DFT results

Q: What does harmonic transition-state theory on optB88-vdW//rev-vdW-DF2 give for surface decomposition of Pt(CH3)* to Pt* + CH3* over Pt(111) (remark: the same calculation in rev-vdW-DF2 missed its lab check on barriers; the barrier may be far too high, as the top wasn't joined to the reactant; no saddle, as the path falls straight to the products)?
A: The log10 of the forward rate constant in s⁻¹ (200 °C) is 5.6, the log10 of the forward rate constant in s⁻¹ (300 °C) is 6.8, the log10 of the forward rate constant in s⁻¹ (400 °C) is 7.5 and the log10 of the backward rate constant in s⁻¹ (300 °C, per site at unit coverages) is 8.7.

Q: What does r²SCAN+rVV10 on r²SCAN geometries give for amorphous La2Hf2O7 with one added Co atom (in charge state +2, mean value across supercells) (remark: not checked against measurements; a learned potential made the glass)?
A: The barrier to migrate 10 Å from its lowest site is 1.97 eV.

Task: estimate the TASK on r²SCAN+rVV10 geometries result for (001)-oriented polar orthorhombic Hf0.5Zr0.5O2 (space group Pca2_1) between short-circuited (110)-oriented molybdenum electrodes (8 cation planes thick, ordered alloy, bcc Mo strained to fit the film, abrupt single-domain model, polarization counted from cubic fluorite, with Ta in place of all the outermost cations and 1/2 O added for each outermost cation at its top interface, polarized toward the top interface) (remark: not checked against measurements).
Answer: out-of-plane electric field in the film (negative if it opposes the polarization) -1.2 MV/cm

Q: What does r²SCAN + Landauer transport give for the bcc Mo Σ13(510)[001] symmetric tilt GB with Mn solute (dopant on Mo site, 3.95 dopant atoms/nm²) (remark: this method missed its lab check on pure metals' clean boundaries; the functionals differ widely on the added resistance; what a magnetic solute adds depends strongly on the functional; the functionals differ on the solute's moment; may not be converged)?
A: The specific resistance added to the clean boundary's is 0.13 fΩ m², the specific resistance is 0.718 fΩ m², the mean electron reflection probability is 47.0 % and the Landauer conductance per area is 0.6547 ×10¹⁵ S/m².

Q: What does rev-vdW-DF2 give for CH3C(CH3)NCCHN adsorbed on Co/Si-terminated CoSi2(110) (remark: this method missed its lab check)?
A: The formation energy (against CH4(g), NH3(g) and H2(g)) is 4.86 eV.

Q: What does DFT-PBEsol give for diffusion of the pair of substitutional W and a vacancy on Ni sites along the Σ5 (310)[001] symmetric tilt grain boundary in CsCl-type NiAl (remark: not checked against measurements; a lower path may exist)?
A: The migration barrier (along [001]) is 2.29 eV.

Task: estimate the ωB97X-D3(BJ) result for the transition state of the gas-phase oxidative addition Rh(EtCp) + H2O → RhH(EtCp)(OH) (singlet path).
Answer: O-H distance (breaking bond) 1.34 Å, O-H Mayer bond order (breaking bond) 0.39, Rh-O distance (forming bond) 2.07 Å, Rh-O Mayer bond order (forming bond) 0.48, Rh-H distance (forming bond) 1.61 Å and Rh-H Mayer bond order (forming bond) 0.59

Q: What does r²SCAN with semicore states give for an O atom (bonded to 2 In and 1 Ga at 1.83 to 2.22 Å) in amorphous In-Ga mixed oxide with a molar In-to-Ga ratio of 2:1 (quenched sample no. 3, free of defects) (remark: such values missed their lab check; a learned potential made the glass)?
A: The quadrupole coupling C_Q of ¹⁷O is 5.14 MHz.

Task: estimate the ωB97M-V/SMD//B3LYP-D4 result for the wet-etch reaction in which HF in water breaks the Si-Si bond of silicon modeled as a Si(OH)3-Si(SiH3)3 cluster (extra explicit waters: 3, etchant: 1 M, mechanism: associative) (remark: this method missed its lab check).
Answer: Gibbs energy barrier at 25 °C (largest rise from the reactants or any minimum reached first) 51.9 kJ/mol, log10 of the Eyring rate per bond in s⁻¹ (25 °C, 1 mol/L of etchant) 3.7 and log10 of the second-order Eyring rate constant per bond in L mol⁻¹ s⁻¹ (25 °C, dilute limit) 3.7

Q: What does DFT-PBEsol give for the band of the in-plane vibration of H bonded to three Ru (the lower in wavenumber of 2 such; one mode per cell) at the reacting site after the step NMe2* → MeN=CH2* + H* (earlier: NMe2 is adsorbed alone) on clean (0001) surface of ruthenium (slab model with a cell area of 1.0 nm²) (remark: such values missed their lab check in r2SCAN+rVV10; the product may have lower forms)?
A: The harmonic wavenumber is 824 cm-1.

Q: What does HSE06 ΔSCF on r²SCAN geometries give for an O atom (neighbours In at 2.05 Å (which has 5 O), In at 2.07 Å (6 O), In at 2.12 Å (5 O)) in amorphous In-Ga-Zn-O (In:Ga:Zn = 10:1:1) (quenched sample no. 5, free of defects) (remark: not checked against measurements; a learned potential made the glass)?
A: The core-level O 1s binding-energy shift (relative to its element's mean in the defect-free film) is 0.18 eV.

Q: What does HSE06 band edges on the r²SCAN+rVV10 line-up give for a shorted capacitor of polar (Pca21) HfO2 (111) between Ru(0001) electrodes (6 cation planes thick, hcp Ru strained to fit the film, abrupt single-domain model, polarization counted from cubic fluorite, with 1 O removed for each outermost cation at its top interface, polarized away from the top interface) (remark: this method missed its lab check)?
A: The electron barrier (interface that the polarization points away from) is 2.29 eV, the electron barrier (interface that the polarization points toward) is 2.73 eV, the hole barrier (interface that the polarization points away from) is 3.84 eV and the hole barrier (interface that the polarization points toward) is 3.40 eV.